a learned potential predicts that MgMn7O8 (magnesium manganese oxide) (space group P-42m, tetragonal) (pair: Mg Mn) has a lowest two-atom swap energy from a machine-learned potential (MLIP-relaxed cells, no DFT relaxation) of -0.01 eV and a MLIP energy of the most stable alternative ordering relative to the crystal (smallest cells, or any cell if clearly below the crystal, relaxed with the MLIP but not DFT) of 0.0 meV/atom.